DFT results

Calculations on substitutional N on the O site in cassiterite (SnO2) (spin-polarized, total moment 2 μB at charge state +3 and 1 μB at charge state +2) with HISS (remark: it has rearranged away from the named sites; one charge is never the lowest (negative U); this method missed its lab check) yield a (3+/2+) charge transition level above the VBM of 1.34 eV and a (3+/2+) charge transition level below the CBM of 2.71 eV.
Calculations on substitutional Au on the Si site in 3C-SiC (spin-polarized, total moment 1 μB at charge state +2 and 2 μB at charge state +1) with DD-r2SCAN yield a (2+/+) charge transition level above the VBM of 0.19 eV and a (2+/+) charge transition level below the CBM of 2.41 eV.
With r2SCAN meta-GGA, we obtain for substitutional F on the O site next to substitutional N on the O site in bixbyite Sc2O3 (lowest-energy configuration for each charge state) (remark: its two charges lie on unlike sites or axes; not checked against measurements) a (+/0) charge transition level above the VBM of 1.23 eV, a pressure coefficient of the (+1/0) charge transition level with respect to the valence band edge of -1 meV/GPa and a shift per unit pressure of the (+1/0) trap depth measured from the conduction band edge, E_C − E_T of 9 meV/GPa.
Calculations on Hf on Mo's site beside an adatom of H in free-standing monolayer 2H-MoSe2 with r2SCAN+rVV10 (remark: depends on the cell's size; the same atoms are lower as another defect; such values missed their lab check) yield a (+/0) charge transition level above the VBM of -0.21 eV, a (+/0) charge transition level below the CBM of 1.78 eV and an ε(+1/0) vs. vacuum of -5.79 eV.
Calculations on substitutional Ta on the Al site in Al8SbAs7 (space group F-43m, No. 216) (ordered alloy, 16e, As×4 at 2.48 Å on average) with DD-RSH-CAM (remark: spin-orbit coupling matters here, and is left out; less sure for a partly filled d or f shell) yield a (+/0) charge transition level above the VBM of 0.70 eV and a (+/0) charge transition level below the CBM of 1.08 eV.
With HSE06 hybrid DFT, we obtain for a substitutional In impurity next to a substitutional In impurity in Si (lowest-energy configuration for each charge state) a (0/-) charge transition level above the VBM of 0.81 eV, a pressure coefficient of the (0/-1) charge transition level with respect to the valence band edge of -3 meV/GPa and a shift per unit pressure of the (0/-1) trap depth measured from the conduction band edge, E_C − E_T of -14 meV/GPa.
Calculations on substitutional Be on the Al site in sapphire (Al2O3) (spin-polarized, total moment 3 μB at charge state +2 and 2 μB at charge state +1) with DD-r2SCAN (remark: the spin is unsure) yield a (2+/+) charge transition level above the VBM of 1.45 eV and a (2+/+) charge transition level below the CBM of 8.70 eV.
With DD-RSH-CAM + a hydrogenic model with r2SCAN's band mass, we obtain for substitutional Cd on the Bi site in rhombohedral Bi2Te3 (remark: spin-orbit coupling matters here, and is left out; this method missed its lab check) a (0/-) charge transition level above the VBM of 0.00 eV and a (0/-) charge transition level below the CBM of 0.70 eV.
With r2SCAN with HSE06 band edges, we obtain for substitutional Er on the Si site in zircon-type HfSiO4 (remark: the carriers may be the host's own; a charge may not be stable; the host's gap may be too narrow; the carriers probably lie mostly on the host's atoms; this method missed its lab check; 4f levels left out) a (3+/2+) charge transition level above the VBM of 0.39 eV and a (3+/2+) charge transition level below the CBM of 6.86 eV.
Calculations on Ag on Ta's site in ferroelectric LiTaO3 (space group R3c) with r2SCAN with HSE06 band edges (remark: less sure for a partly filled d or f shell; a charge may not be stable; the host's gap is unsure) yield a (0/-) charge transition level above the VBM of 1.88 eV, a (0/-) charge transition level below the CBM of 3.56 eV, a (-/2-) charge transition level above the VBM of 2.08 eV and a (-/2-) charge transition level below the CBM of 3.36 eV.
Calculations on a native In interstitial in InP (lowest-energy configuration for each charge state) with HSE06 hybrid DFT yield a (2+/+) charge transition level above the VBM of 0.83 eV, a pressure coefficient of the (+2/+1) charge transition level with respect to the valence band edge of 1 meV/GPa and a shift per unit pressure of the (+2/+1) trap depth measured from the conduction band edge, E_C − E_T of 88 meV/GPa.
With HSE06 hybrid DFT, we obtain for substitutional Er on the Hf site in HfO2 (space group P42/nmc, No. 137) (remark: the host's gap may be too narrow; set by a bond between the host's own atoms, which hardly bind the guest; not checked against measurements; 4f levels left out) a (+/-) charge transition level above the VBM of 1.49 eV and a (+/-) charge transition level below the CBM of 4.85 eV.
Calculations on substitutional Sc on the Be site in wurtzite BeO with r2SCAN with HSE06 band edges (remark: less sure for a partly filled d or f shell; an unsure finite-size correction; a charge may not be stable; the host's gap may be too narrow; this method missed its lab check) yield a (2-/3-) charge transition level above the VBM of 9.03 eV and a (2-/3-) charge transition level below the CBM of 0.54 eV.
With r2SCAN with HSE06 band edges, we obtain for interstitial Fe in MgZn3Se4 (space group P-43m) (an ordered alloy) (remark: a lower state may be missing; less sure for a partly filled d or f shell; the host's gap may be too narrow) a (2+/+) charge transition level above the VBM of 1.06 eV, a (2+/+) charge transition level below the CBM of 1.57 eV, a (+/0) charge transition level above the VBM of 2.54 eV and a (+/0) charge transition level below the CBM of 0.10 eV.
With HSE06 hybrid DFT, we obtain for a substitutional As impurity next to a H interstitial defect in diamond (C) (total spin moment of 1 μB in the +1 charge state and 0 μB in the 0 charge state, with a metastable structure in the +1 charge state) (remark: the pair isn't bound at some charges) a (+/0) charge transition level above the VBM of 2.03 eV and a (+/0) charge transition level below the CBM of 3.27 eV.
With PBEsol on r2SCAN geometries, we obtain for an extra Fe atom in amorphous Si3N4 (mean over cells' lowest sites) (remark: not checked against measurements; a learned potential made the glass; the guest binds to a flaw of the glass in some cells; charge or spin leaves the guest in some cells; this method may prefer other sites) a (+/0) charge transition level above the VBM of 1.42 eV.